First-principles data

When LiAgF4 (lithium silver fluoride) (space group C2/c, No. 15) is calculated with r2SCAN, the ΔHf is -1.89 eV per atom.
When Ge3As2P (space group C2/m, No. 12) is calculated with an optimally tuned hybrid with spin-orbit coupling, the calculated band gap is 0.98 eV.
When RbSbO2 (space group C2/c, No. 15) is calculated with HSE06, the calculated band gap is 3.22 eV.
When Cu3Mn4ThO12 (copper manganese thorium oxide) (space group Im-3, No. 204) is calculated with r2SCAN, the ΔHf is -2.00 eV per atom.
When CuMn2(PO4)2 (space group P-1, No. 2) is calculated with r2SCAN+U, the bulk modulus B is 88 GPa.
When pyrochlore Bi2Ru2O7 is calculated with r2SCAN, the calculated band gap is 0.00 eV.
We ran derived from VASP (r2SCAN) and from the RPA on formation and cohesion (on r2SCAN's orbitals) on Ru3Si (ruthenium silicide) (space group P4/mmm, No. 123) and found that its formation energy difference (RPA − DFT) is 0.04 eV per atom.
We ran r2SCAN on YNiAl5 intermetallic (space group Cmcm, No. 63) and found that its magnetic moment is 0.00 μ_B/atom.